Crystal; Symmetry; Case; Theory; Distance between Gd and its nearest neighbor N in the +1 charge state [Å]; off-centre displacement of the Gd atom at charge +1 [Å]; Distance between Gd and its nearest neighbor N in the -1 charge state [Å]; off-centre displacement of the Gd atom at charge -1 [Å]
α-silicon nitride; No. 159; silicon-site gadolinium (Gd_Si), 6c site, 4-fold coordinated by nitrogen, average site–N distance 1.74 Å; HSE06; 2.22; 2.03; 2.11; 0.20